DFT results

## Hf$_{3}$Zr$_{2}$VN$_{6}$ (P3m1, #156), +2% biaxial strain in (0001), no Poisson relaxation
r²SCAN+D3(BJ) results
density of states N(E) averaged over approximately E$_{F}$ ± 0.4 eV: 0.425 states/eV per atom
strain energy: 18.29 meV atom⁻¹
half-trace of the in-plane stress tensor (compression negative): 12.36 GPa

## LaPdSb (P6$_{3}$/mmc, #194)
r²SCAN+SOC results
density of states N(E) averaged over approximately E$_{F}$ ± 0.4 eV: 0.382 states/eV per atom